## YHgTc2O8 (P-3m1)
r²SCAN+rVV10 results
calculated energy gap: 0.00 eV